Q: What does DD-PBE0 on HSE06 geometries give for a Zr–Ca defect pair (Zr_Ga–Ca_Ga) in monoclinic gallium oxide (charge +1, spin 1/2, on the Ga site with 6 O at a mean 2.00 Å and the Ga site with 6 O at a mean 2.00 Å, about C1 symmetry, nucleus: Ca with 6 O at 2.15 to 2.31 Å, part of the defect, 2.29 Å from the atom with the most spin)?
A: The CQ(⁴³Ca) is -3.58 MHz and the spin density integrated over the atom's Voronoi cell is -0.001 electrons.

Q: What does HSE give for a Ta–Ca defect pair (Ta_Hf–Ca_Hf) in monoclinic hafnium oxide (P2₁/c) (charge 0, spin 1/2, about C1 symmetry, nucleus: Ca with 7 O at 2.25 to 2.37 Å, part of the defect, 2.35 Å from the atom with the most spin) (remark: this charge is never the stable one)?
A: The CQ(⁴³Ca) is -3.41 MHz, the ηQ is 0.76, the spin density integrated over the atom's Voronoi cell is 0.015 electrons, the local s-channel spin population (PAW-sphere projection) is 0.004 electrons, the p-projected spin magnetization within the atom's PAW sphere is 0.004 electrons and the d-orbital spin population in the atom's PAW sphere is 0.006 electrons.

Q: What does HSE give for a N–Ca defect pair (N_O–Ca_Al) in alpha-alumina (charge +1, spin 1/2, about C1 symmetry, nucleus: Ca with 5 O at 2.09 to 2.50 Å and 1 N at 2.40 Å, part of the defect, 2.4 Å from the atom with the most spin) (remark: this charge is never the stable one)?
A: The CQ(⁴³Ca) is -5.96 MHz, the ηQ is 0.36, the spin density integrated over the atom's Voronoi cell is -0.001 electrons, the local s-channel spin population (PAW-sphere projection) is -0.001 electrons and the d-orbital spin population in the atom's PAW sphere is -0.001 electrons.

Q: What does r²SCAN on HSE06 geometries give for Ca on Ga's site next to Si on Ga's site in wurtzite GaN (P63mc) (charge +1, spin 1/2, about C1 symmetry, nucleus: Ca with 4 N at 2.20 to 2.26 Å, part of the defect, 2.26 Å from the atom with the most spin)?
A: The CQ(⁴³Ca) is -2.09 MHz and the spin density integrated over the atom's Voronoi cell is 0.038 electrons.

Q: What does DD-PBE0 on HSE06 geometries give for Ca on Al's site next to Ca on Al's site in wurtzite AlN (P63mc) (charge -1, spin 1/2, about Cs symmetry, nucleus: Ca with 5 N at 2.17 to 2.81 Å, part of the defect, 2.27 Å from the atom with the most spin)?
A: The CQ(⁴³Ca) is -4.01 MHz and the spin density integrated over the atom's Voronoi cell is 0.011 electrons.